Relaxed structures from a DFT study of these cases:
- an inhibitor layer of 3-hexyne (bound by hexyne → C6H9* + ½ H2) on bare cubic TaN(100), distorted
- a full inhibitor layer of 3-hexyne (bound by hexyne → C6H9* + ½ H2) on bare cubic TaN(100), distorted

They can include metastable forms and reference structures, such as a clean host or a free molecule. Learned potentials proposed many of the starting structures, and made any amorphous part.

A slab (6 C, 9 H, 48 N and 48 Ta atoms), relaxed in r2SCAN+rVV10 with the first 32 atoms held:
111
Lattice="12.4087 0 0 0 12.4087 0 0 0 25" pbc="T T F"
N 0 0 6
N 3.102 0 6
N 6.204 0 6
N 9.306 0 6
Ta 1.551 1.551 6
Ta 4.653 1.551 6
Ta 7.755 1.551 6
Ta 10.858 1.551 6
N 0 3.102 6
N 3.102 3.102 6
N 6.204 3.102 6
N 9.306 3.102 6
Ta 1.551 4.653 6
Ta 4.653 4.653 6
Ta 7.755 4.653 6
Ta 10.858 4.653 6
N 0 6.204 6
N 3.102 6.204 6
N 6.204 6.204 6
N 9.306 6.204 6
Ta 1.551 7.755 6
Ta 4.653 7.755 6
Ta 7.755 7.755 6
Ta 10.858 7.755 6
N 0 9.306 6
N 3.102 9.306 6
N 6.204 9.306 6
N 9.306 9.306 6
Ta 1.551 10.858 6
Ta 4.653 10.858 6
Ta 7.755 10.858 6
Ta 10.858 10.858 6
N 4.669 7.588 8.044
N 4.572 1.372 8.088
N 10.803 1.396 8.098
N 1.543 1.749 8.135
N 7.821 1.744 8.132
Ta 3.277 3.127 8.136
Ta 6.051 3.068 8.13
N 1.554 4.486 8.121
N 7.739 4.462 8.098
N 10.839 4.856 8.111
Ta 3.003 6.17 8.121
N 10.818 7.571 8.13
N 1.613 7.913 8.133
N 7.74 7.953 8.091
N 1.565 10.657 8.126
N 7.771 10.67 8.147
N 4.595 11.048 8.106
N 10.813 11.007 8.092
Ta 9.113 12.403 8.129
Ta 0.083 0.001 8.197
Ta 2.897 0.002 8.161
Ta 6.288 0.005 8.202
Ta 9.501 3.137 8.168
Ta 12.256 3.126 8.195
N 4.694 4.775 8.208
Ta 0.097 6.218 8.218
Ta 6.338 6.203 8.171
Ta 9.151 6.209 8.247
Ta 3.302 9.301 8.158
Ta 6.04 9.313 8.226
Ta 9.484 9.289 8.158
Ta 12.277 9.278 8.177
Ta 1.412 1.441 10.235
Ta 7.644 1.421 10.226
Ta 4.773 1.468 10.196
Ta 10.977 1.472 10.219
Ta 7.824 4.728 10.195
Ta 10.922 4.723 10.236
Ta 1.424 4.775 10.224
Ta 1.397 7.659 10.231
Ta 7.817 7.678 10.19
Ta 10.921 7.657 10.248
Ta 10.98 10.929 10.216
Ta 1.437 10.95 10.23
Ta 4.765 10.953 10.224
N 3.13 3.125 10.281
N 3.071 6.221 10.33
N 3.095 9.323 10.33
Ta 7.612 10.944 10.25
N 3.079 0.008 10.431
N 6.249 3.106 10.353
N 9.324 3.078 10.375
N 6.204 6.16 10.421
Ta 4.684 7.818 10.369
N 9.324 9.313 10.358
N 9.288 12.393 10.414
N 0.027 3.112 10.54
N 0.009 9.29 10.54
N 6.262 9.306 10.507
N 9.33 6.204 10.666
Ta 4.641 4.626 10.81
N 6.196 0.008 10.95
N 12.389 6.198 10.925
N 12.396 12.399 10.914
C 4.713 7.839 12.604
C 4.366 5.381 12.689
H 4.378 1.387 12.804
C 4.797 4.137 12.816
H 5.773 7.816 12.896
H 4.323 8.79 12.992
H 2.91 6.788 13.192
C 3.997 6.67 13.315
H 6.189 2.828 13.717
C 4.255 1.899 13.769
H 3.199 2.162 13.861
C 5.146 3.136 13.858
H 4.182 6.672 14.398
H 4.506 1.168 14.54
H 5.073 3.571 14.861

A slab (24 C, 36 H, 48 N and 48 Ta atoms), relaxed in r2SCAN+rVV10 with the first 32 atoms held:
156
Lattice="12.4087 0 0 0 12.4087 0 0 0 25" pbc="T T F"
N 0 0 6
N 3.102 0 6
N 6.204 0 6
N 9.306 0 6
Ta 1.551 1.551 6
Ta 4.653 1.551 6
Ta 7.755 1.551 6
Ta 10.858 1.551 6
N 0 3.102 6
N 3.102 3.102 6
N 6.204 3.102 6
N 9.306 3.102 6
Ta 1.551 4.653 6
Ta 4.653 4.653 6
Ta 7.755 4.653 6
Ta 10.858 4.653 6
N 0 6.204 6
N 3.102 6.204 6
N 6.204 6.204 6
N 9.306 6.204 6
Ta 1.551 7.755 6
Ta 4.653 7.755 6
Ta 7.755 7.755 6
Ta 10.858 7.755 6
N 0 9.306 6
N 3.102 9.306 6
N 6.204 9.306 6
N 9.306 9.306 6
Ta 1.551 10.858 6
Ta 4.653 10.858 6
Ta 7.755 10.858 6
Ta 10.858 10.858 6
N 10.84 4.82 8.037
N 1.543 10.683 8.049
N 4.689 1.365 8.062
N 1.547 1.73 8.068
N 7.736 1.733 8.055
Ta 3.312 3.099 8.12
Ta 9.498 3.096 8.144
Ta 12.21 3.102 8.148
Ta 6.035 3.156 8.148
N 1.585 4.448 8.06
N 7.769 4.495 8.072
N 4.641 7.577 8.068
N 1.533 7.911 8.058
N 7.778 7.937 8.054
Ta 6.021 9.314 8.143
Ta 9.522 9.285 8.121
N 7.775 10.652 8.066
N 10.856 11.052 8.055
Ta 0.157 0.01 8.187
Ta 9.163 0.026 8.174
N 10.867 1.399 8.22
N 4.64 4.819 8.196
Ta 0.143 6.203 8.244
Ta 2.943 6.183 8.161
Ta 9.177 6.216 8.187
N 10.872 7.59 8.213
Ta 3.247 9.325 8.152
Ta 12.249 9.287 8.18
N 4.649 11.003 8.191
Ta 2.943 12.365 8.215
Ta 6.35 12.359 8.177
Ta 6.361 6.179 8.254
Ta 1.551 1.507 10.141
Ta 7.759 1.513 10.123
Ta 4.643 1.582 10.137
Ta 1.498 4.698 10.145
Ta 7.731 10.927 10.136
Ta 7.717 7.683 10.169
Ta 4.681 7.81 10.151
Ta 10.896 10.783 10.156
N 3.055 3.091 10.342
N 9.3 3.053 10.344
N 9.278 9.303 10.341
N 6.197 0.031 10.424
N 12.391 -0.001 10.405
N 0.019 3.016 10.376
N 6.16 3.111 10.394
Ta 10.914 4.588 10.396
Ta 7.65 4.709 10.387
N 3.117 6.191 10.394
N 9.303 6.172 10.402
N 12.313 6.212 10.441
Ta 1.471 7.667 10.382
N 0.011 9.274 10.397
N 3.119 9.303 10.377
N 6.205 9.358 10.405
Ta 1.615 10.893 10.37
N 3.185 12.405 10.447
N 9.291 12.394 10.437
N 6.098 6.206 10.487
Ta 10.78 7.761 10.835
Ta 10.841 1.439 10.866
Ta 4.548 4.634 10.866
Ta 4.725 10.891 10.917
H 7.436 7.286 12.439
C 7.701 4.527 12.615
C 11.211 4.621 12.629
C 1.543 7.348 12.599
H 11.004 10.55 12.638
C 1.549 11.168 12.6
H 7.938 3.457 12.718
H 12.286 4.836 12.735
H 1.613 6.257 12.726
C 11.489 7.826 12.745
H 7.744 9.054 12.663
H 1.504 12.26 12.746
H 7.67 0.312 12.848
C 10.867 2.162 12.764
C 3.934 4.298 12.815
C 5.209 4.656 12.793
C 10.169 7.797 12.81
C 3.989 10.77 12.808
C 10.802 0.846 12.854
C 5.245 11.185 12.912
H 8.588 5.043 12.992
H 10.73 5.51 13.035
H 2.501 7.716 12.993
H 0.591 10.801 12.981
H 9.318 10.839 13.113
C 7.713 8.082 13.159
H 6.289 1.34 13.267
H 1.919 3.779 13.328
C 10.872 3.421 13.516
C 6.487 4.834 13.512
C 0.371 7.851 13.465
C 2.686 10.616 13.483
C 10.352 10.87 13.468
C 6.936 0.537 13.632
H 2.531 9.546 13.647
C 2.917 3.81 13.786
H 6.52 5.878 13.844
C 9.055 7.741 13.793
H 0.546 8.896 13.755
H 9.867 3.541 13.941
H 6.883 8.107 13.869
C 10.749 12.251 13.942
H 3.158 2.765 14.026
C 6.121 11.705 14.003
H 9.017 6.731 14.221
H 10.48 10.11 14.238
H 6.811 10.904 14.301
H 11.545 3.347 14.384
H 6.508 4.241 14.439
H 0.293 7.296 14.412
H 11.743 12.207 14.404
H 7.489 0.918 14.494
H 2.691 11.078 14.482
H 9.245 8.411 14.639
H 10.066 0.184 14.731
H 2.62 5.674 14.848
H 5.514 11.921 14.892
C 2.876 4.636 15.071
H 3.85 4.628 15.563
H 2.133 4.244 15.769

A slab (36 C, 54 H, 48 N and 48 Ta atoms), relaxed in r2SCAN+rVV10 with the first 32 atoms held:
186
Lattice="12.4087 0 0 0 12.4087 0 0 0 25" pbc="T T F"
N 0 0 6
N 3.102 0 6
N 6.204 0 6
N 9.306 0 6
Ta 1.551 1.551 6
Ta 4.653 1.551 6
Ta 7.755 1.551 6
Ta 10.858 1.551 6
N 0 3.102 6
N 3.102 3.102 6
N 6.204 3.102 6
N 9.306 3.102 6
Ta 1.551 4.653 6
Ta 4.653 4.653 6
Ta 7.755 4.653 6
Ta 10.858 4.653 6
N 0 6.204 6
N 3.102 6.204 6
N 6.204 6.204 6
N 9.306 6.204 6
Ta 1.551 7.755 6
Ta 4.653 7.755 6
Ta 7.755 7.755 6
Ta 10.858 7.755 6
N 0 9.306 6
N 3.102 9.306 6
N 6.204 9.306 6
N 9.306 9.306 6
Ta 1.551 10.858 6
Ta 4.653 10.858 6
Ta 7.755 10.858 6
Ta 10.858 10.858 6
N 1.574 4.486 8.045
N 10.842 4.815 8.036
N 4.669 7.575 8.04
N 1.506 7.93 8.036
N 7.747 7.928 8.04
N 1.573 10.684 8.043
N 1.545 1.727 8.06
N 7.737 1.73 8.05
Ta 3.314 3.085 8.115
Ta 6.015 3.157 8.112
N 7.775 4.495 8.059
Ta 3.253 9.266 8.147
Ta 6.011 9.337 8.107
Ta 9.446 9.325 8.123
Ta 12.228 9.295 8.141
N 10.845 11.062 8.078
Ta 0.181 0.018 8.217
Ta 2.942 0.002 8.167
Ta 9.148 0.019 8.172
N 4.68 1.404 8.184
N 10.867 1.396 8.199
Ta 9.497 3.101 8.162
Ta 12.225 3.076 8.16
N 4.629 4.816 8.159
Ta 0.133 6.216 8.206
Ta 2.961 6.229 8.198
Ta 6.342 6.184 8.237
Ta 9.169 6.222 8.214
N 10.85 7.616 8.18
N 7.758 10.716 8.185
N 4.617 10.997 8.152
Ta 6.351 12.377 8.162
Ta 7.786 1.474 10.134
Ta 1.524 4.712 10.139
Ta 10.916 10.862 10.148
Ta 7.746 7.704 10.166
N 6.13 9.365 10.234
Ta 1.524 1.553 10.345
N 3.127 3.096 10.275
N 6.197 3.134 10.298
Ta 1.524 7.644 10.344
Ta 4.762 7.773 10.337
N 12.369 9.216 10.327
N 3.084 9.254 10.321
N 9.307 9.333 10.321
Ta 1.462 10.831 10.294
N 3.112 12.386 10.34
N 12.363 0.039 10.433
N 9.302 3.046 10.359
N 12.38 3.038 10.377
Ta 10.899 4.592 10.388
Ta 7.688 4.722 10.35
N 6.136 6.146 10.427
N 3.165 6.168 10.382
N 9.353 6.219 10.407
N 12.306 6.22 10.389
N 6.256 12.324 10.397
N 9.321 12.385 10.409
Ta 4.76 1.521 10.722
Ta 4.551 4.633 10.905
Ta 10.819 7.797 10.908
Ta 7.695 10.697 10.903
Ta 4.551 10.865 10.857
Ta 10.813 1.447 10.969
C 7.842 4.796 12.544
H 1.628 5.984 12.457
C 1.643 7.088 12.5
H 7.326 7.427 12.469
C 5.212 7.935 12.514
C 7.295 9.538 12.518
C 1.173 10.774 12.467
C 4.087 1.497 12.64
C 1.655 1.919 12.555
H 1.756 3.017 12.568
C 11.167 4.613 12.611
C 3.597 10.636 12.626
C 5.395 1.649 12.679
H 8.29 3.813 12.719
H 12.262 4.686 12.709
C 11.665 7.761 12.749
H 1.088 11.842 12.656
C 10.691 2.197 12.847
C 5.337 4.736 12.771
H 8.633 5.498 12.808
H 0.222 10.325 12.78
C 4.025 4.634 12.938
H 4.98 6.958 12.934
H 2.636 7.289 12.916
C 6.676 8.237 12.898
C 4.813 11.047 12.923
C 11.031 0.924 13.006
H 10.798 5.561 12.994
C 10.354 7.813 12.96
H 4.567 8.635 13.037
C 8.029 10.546 12.988
H 0.724 1.727 13.079
H 7.175 2.589 13.225
H 2.35 9.151 13.277
C 2.344 10.242 13.274
C 2.817 1.34 13.359
H 2.674 0.261 13.484
H 7.136 0.898 13.519
C 10.707 3.494 13.547
C 6.626 4.989 13.451
C 0.526 7.5 13.458
C 6.525 1.803 13.611
H 6.591 6.022 13.81
H 9.704 3.71 13.928
H 2.116 4.761 13.954
H 6.81 8.057 13.975
H 0.79 8.399 14.025
H 0.147 12.262 13.994
C 11.545 0.195 14.208
C 3.18 4.633 14.173
H 0.358 6.726 14.221
C 9.593 7.632 14.232
H 8.689 8.229 14.225
H 9.663 10.355 14.239
H 9.242 6.592 14.259
H 2.31 10.555 14.332
C 5.333 11.357 14.278
H 6.362 11.688 14.251
H 10.992 11.674 14.347
H 8.977 0.445 14.437
H 2.86 1.742 14.383
H 11.35 3.447 14.434
H 6.707 4.404 14.373
C 8.629 10.699 14.356
H 3.271 3.635 14.615
H 4.735 12.206 14.627
H 3.54 6.682 14.822
H 8.16 9.968 15.028
C 6.183 2.091 15.072
H 5.456 2.903 15.139
H 5.803 9.371 15.053
C 8.642 12.04 15.079
C 3.627 5.665 15.21
C 5.186 10.231 15.304
H 12.37 1.773 15.444
H 4.153 9.887 15.377
C 11.592 1.009 15.501
H 4.668 5.507 15.497
C 10.393 7.922 15.502
H 10.869 8.904 15.455
H 7.661 12.294 15.475
H 5.751 1.225 15.573
H 7.075 2.387 15.63
H 10.647 1.512 15.712
H 11.177 7.183 15.66
H 9.32 11.982 15.932
H 3.012 5.595 16.11
H 11.829 0.36 16.348
H 5.495 10.585 16.291
H 9.739 7.908 16.377

A slab (48 N and 48 Ta atoms), relaxed in r2SCAN+rVV10 with the first 32 atoms held:
96
Lattice="12.4087 0 0 0 12.4087 0 0 0 25" pbc="T T F"
N 0 0 6
N 3.102 0 6
N 6.204 0 6
N 9.306 0 6
Ta 1.551 1.551 6
Ta 4.653 1.551 6
Ta 7.755 1.551 6
Ta 10.858 1.551 6
N 0 3.102 6
N 3.102 3.102 6
N 6.204 3.102 6
N 9.306 3.102 6
Ta 1.551 4.653 6
Ta 4.653 4.653 6
Ta 7.755 4.653 6
Ta 10.858 4.653 6
N 0 6.204 6
N 3.102 6.204 6
N 6.204 6.204 6
N 9.306 6.204 6
Ta 1.551 7.755 6
Ta 4.653 7.755 6
Ta 7.755 7.755 6
Ta 10.858 7.755 6
N 0 9.306 6
N 3.102 9.306 6
N 6.204 9.306 6
N 9.306 9.306 6
Ta 1.551 10.858 6
Ta 4.653 10.858 6
Ta 7.755 10.858 6
Ta 10.858 10.858 6
Ta 9.111 -0.001 8.123
N 4.61 1.369 8.108
N 10.811 1.37 8.105
N 1.566 1.739 8.14
N 7.769 1.741 8.136
N 1.564 4.464 8.141
N 7.769 4.461 8.135
N 4.611 4.835 8.108
N 10.809 4.831 8.105
Ta 2.908 6.203 8.117
Ta 9.11 6.204 8.124
N 4.61 7.573 8.108
N 10.809 7.577 8.105
N 1.564 7.942 8.14
N 7.769 7.947 8.134
N 1.563 10.667 8.14
N 7.768 10.666 8.135
N 4.612 11.038 8.108
N 10.812 11.037 8.105
Ta 2.909 12.406 8.118
Ta 6.294 0 8.217
Ta 3.28 3.102 8.151
Ta 6.069 3.101 8.217
Ta 9.49 3.1 8.155
Ta 12.271 3.101 8.211
Ta 0.08 6.204 8.215
Ta 6.295 6.204 8.216
Ta 3.278 9.306 8.151
Ta 6.068 9.306 8.218
Ta 9.489 9.308 8.155
Ta 12.27 9.306 8.212
Ta 0.084 12.407 8.216
Ta 1.415 1.45 10.24
Ta 4.744 1.529 10.212
Ta 7.626 1.459 10.235
Ta 10.952 1.506 10.215
Ta 4.744 4.672 10.212
Ta 7.627 4.743 10.234
Ta 10.954 4.702 10.217
Ta 1.413 4.754 10.242
Ta 1.413 7.652 10.242
Ta 4.745 7.736 10.212
Ta 7.628 7.664 10.234
Ta 10.954 7.704 10.217
Ta 4.744 10.879 10.212
Ta 7.626 10.949 10.235
Ta 10.952 10.9 10.215
Ta 1.415 10.957 10.24
N 3.114 3.101 10.334
N 9.319 3.101 10.326
N 3.114 9.306 10.334
N 9.319 9.305 10.326
N 3.076 -0.001 10.39
N 9.276 -0.001 10.402
N 3.075 6.203 10.387
N 9.277 6.203 10.404
N 0.027 3.102 10.577
N 6.238 3.101 10.599
N 0.027 9.304 10.577
N 6.239 9.306 10.598
N 6.15 -0.001 10.822
N 6.149 6.204 10.817
N 12.364 6.203 10.882
N 12.362 12.407 10.865

A slab (24 C, 36 H, 48 N and 48 Ta atoms), relaxed in r2SCAN+rVV10 with the first 32 atoms held:
156
Lattice="12.4087 0 0 0 12.4087 0 0 0 25" pbc="T T F"
N 0 0 6
N 3.102 0 6
N 6.204 0 6
N 9.306 0 6
Ta 1.551 1.551 6
Ta 4.653 1.551 6
Ta 7.755 1.551 6
Ta 10.858 1.551 6
N 0 3.102 6
N 3.102 3.102 6
N 6.204 3.102 6
N 9.306 3.102 6
Ta 1.551 4.653 6
Ta 4.653 4.653 6
Ta 7.755 4.653 6
Ta 10.858 4.653 6
N 0 6.204 6
N 3.102 6.204 6
N 6.204 6.204 6
N 9.306 6.204 6
Ta 1.551 7.755 6
Ta 4.653 7.755 6
Ta 7.755 7.755 6
Ta 10.858 7.755 6
N 0 9.306 6
N 3.102 9.306 6
N 6.204 9.306 6
N 9.306 9.306 6
Ta 1.551 10.858 6
Ta 4.653 10.858 6
Ta 7.755 10.858 6
Ta 10.858 10.858 6
N 1.517 1.735 8.048
N 7.747 1.741 8.048
N 10.855 4.826 8.038
Ta 3.28 3.073 8.128
Ta 6.011 3.135 8.123
N 1.556 4.473 8.056
N 7.768 4.456 8.051
N 4.696 7.547 8.101
N 1.534 7.897 8.056
N 7.798 7.916 8.081
Ta 3.264 9.233 8.12
Ta 9.526 9.267 8.117
N 1.614 10.675 8.076
N 7.813 10.681 8.099
N 4.615 11.007 8.131
N 10.83 11.051 8.071
Ta 0.156 0.024 8.216
Ta 2.945 0.047 8.151
Ta 9.127 0.029 8.157
N 4.669 1.403 8.175
N 10.854 1.393 8.198
Ta 9.497 3.114 8.166
Ta 12.216 3.086 8.165
N 4.644 4.791 8.199
Ta 2.977 6.181 8.164
Ta 6.387 6.155 8.202
Ta 9.159 6.177 8.186
N 10.878 7.576 8.167
Ta 6.115 9.305 8.203
Ta 12.253 9.279 8.155
Ta 6.343 12.406 8.199
Ta 0.141 6.203 8.268
Ta 10.928 10.82 10.145
Ta 1.479 10.883 10.138
Ta 7.701 1.491 10.151
Ta 1.505 4.703 10.15
Ta 7.672 7.827 10.184
Ta 4.775 7.853 10.205
Ta 4.734 10.748 10.216
Ta 7.623 10.783 10.195
N 3.093 3.048 10.299
N 6.167 3.132 10.329
N 9.277 3.067 10.349
N 3.111 12.336 10.324
Ta 1.486 1.464 10.382
N 0.013 3.022 10.395
Ta 10.954 4.604 10.395
Ta 7.708 4.732 10.352
N 3.14 6.216 10.373
N 6.161 6.22 10.398
N 9.315 6.248 10.375
Ta 1.517 7.69 10.38
N 0.013 9.27 10.412
N 3.108 9.304 10.396
N 9.307 9.337 10.354
N 9.252 12.35 10.355
N 12.33 6.24 10.472
N 6.144 12.384 10.455
N 12.339 12.387 10.465
Ta 4.668 1.511 10.809
Ta 10.784 1.459 10.828
Ta 4.573 4.672 10.837
Ta 10.799 7.804 10.869
N 6.222 9.304 10.884
C 1.505 1.323 12.618
H 7.919 1.75 12.582
C 11.214 4.578 12.632
C 7.725 4.863 12.578
C 1.601 7.572 12.606
C 3.953 1.148 12.68
C 10.734 2.121 12.748
C 5.263 5.029 12.714
C 10.697 0.8 12.78
C 5.187 1.588 12.819
C 4.02 4.593 12.845
H 12.305 4.677 12.759
C 11.55 8.04 12.751
H 7.803 3.818 12.9
H 8.654 5.342 12.899
H 1.602 6.509 12.881
H 2.57 7.961 12.95
C 10.229 8.023 12.854
H 0.599 0.839 12.979
H 1.43 2.367 12.955
H 10.817 5.507 13.051
H 2.664 11.987 13.138
H 6.561 6.591 13.162
H 7.48 0.161 13.258
C 2.711 0.668 13.301
C 6.531 5.5 13.307
C 0.464 8.267 13.379
H 0.629 9.356 13.354
H 11.442 11.337 13.42
C 7.542 1.229 13.481
C 10.744 3.393 13.49
H 8.51 9.017 13.56
H 2.044 4.427 13.652
H 9.737 11.561 13.68
C 10.702 12.084 13.749
H 9.714 3.574 13.825
C 6.189 1.79 13.89
C 9.193 8.224 13.899
C 3.088 4.321 13.973
H 8.568 7.325 13.951
H 6.282 2.863 14.091
H 8.313 1.384 14.238
H 3.199 3.262 14.236
H 2.702 0.807 14.393
H 11.337 3.298 14.411
H 6.576 5.345 14.396
H 0.459 7.997 14.444
H 5.86 1.321 14.826
H 3.242 6.251 14.943
C 10.989 0.096 15.188
C 3.349 5.195 15.197
H 10.395 9.438 15.23
H 11.966 0.581 15.251
C 9.76 8.551 15.277
H 10.243 0.811 15.539
H 4.362 5.04 15.574
H 10.372 7.725 15.643
H 10.988 11.65 15.867
H 2.647 4.966 16.001
H 8.966 8.736 16.003
